DFT results

HSE06-D3//r2SCAN+rVV10 predicts that ZrCl4 on amorphous HfO2 bearing 6.7 nm⁻² F (undissociated, 0.84 molecules/nm²) (remark: not checked against measurements; one small patch, and a learned potential made the glass; the surface is metastable, as it has a lower form; a bond of the surface opens) has an energy of adsorption, negative when adsorption is favorable of -2.35 eV.